Calculated properties

At the optB88-vdW level, a two-dimensional (2D) nanosheet of AsSe2 (C2/m, #12) (3-layer) shows an IP of 4.93 eV.

According to rVV10, Sb_Te (site 1 of 3) in V2Mo2S5Te3 (P3m1, #156) (sublattice concentration 1/9) has a mean density of states in a window of roughly ±0.4 eV centred on E_F of 0.458 states/eV per atom, a spin polarization P close to the Fermi level of -18.98 %, a total magnetic moment per cell of 4.533 Bohr magnetons and a largest local magnetic moment (spin contribution) of 0.714 Bohr magnetons.

According to HSE, Al_As^{0} (next to 4 Al) in Al4InP2As3 (I-4m2, #119) (30-site supercell) (remark: doubtful: a hybrid seldom loses a moment, so this one has probably kept a false state from its start) has a computed widest gap in the density of states around E_F of 1.013 eV, a computed gap between the highest occupied and lowest unoccupied levels of 0.000 eV, a total magnetic moment per cell of 0.000 Bohr magnetons and a largest local magnetic moment (spin contribution) of 0.000 Bohr magnetons.

According to optB88-vdW, a Ga3In(1 0 0) slab (I4/mmm, #139) (10.2-Å-thick slab) (remark: doubtful) has a mean density of states in a window of roughly ±0.2 eV centred on E_F of 0.430 states/eV per atom.

According to HSE, H_i^{0} in MnCu2GeS4 (Pmn2_1, #31) (32-site supercell) has a computed widest gap in the density of states around E_F of 1.609 eV, a computed gap between the highest occupied and lowest unoccupied levels of 1.609 eV, a total magnetic moment per cell of 19 Bohr magnetons and a largest local magnetic moment (spin contribution) of 4.436 Bohr magnetons. Experiment gives undoped MnCu2GeS4 (Pmn21) a band gap of 1.9 eV.

At the rSCAN level, Cu_Ru in FeSi-type RuGe (sublattice concentration 1/16) (remark: doubtful: it includes the strain energy of another functional's geometry) shows a ΔE_sub of 0.78 eV.

According to r²SCAN, As_Te (site 3 of 4) in Cd3MgTe4 (Cm, #8) (sublattice concentration 1/24) has a length of lattice vector a of 17.07 Å, a unit-cell parameter b of 4.594 Å, a cell length c of 7.978 Å, an average nearest-neighbor distance at the 4-coordinate dopant site of 2.600 Å and a relative change in volume per atom of -0.952 %.

At the r²SCAN+rVV10 level, InAl2Co3Ir3Hf3 (Imm2, #44) shows a computed band gap of 0.00 eV.